crystal  system  functional  remark  result
initially bare Ag(100), after adsorbing 24.1 O per nm²  1.33 nm² cell  r2SCAN+rVV10  a rebuilt layer, which a real surface needn't reach; from a provisional projection; the slab may be too thin  initial-state average ICOHP of the back bonds to Ag left unbroken, for surface Ag that gains 2 added O neighbours -0.59 eV; mean ICOHP per intact Ag–Ag back bond in the modified surface, surface Ag carrying 2 added O -0.34 eV
overall reaction TiI4(g) + 6 SiH4(g) = TiSi2(s) + 4 SiH3I(g) + 6 H2(g)  -  rev-vdW-DF2  this method missed its lab check, putting depositions too far uphill  electronic contribution to the reaction energy -0.21 eV; free energy of reaction, ΔGr, at 200 °C and a partial pressure of 1 bar for each gas -1.94 eV; free energy of reaction, ΔGr, at 300 °C and a partial pressure of 1 bar for each gas -2.26 eV; free energy of reaction, ΔGr, at 400 °C and a partial pressure of 1 bar for each gas -2.60 eV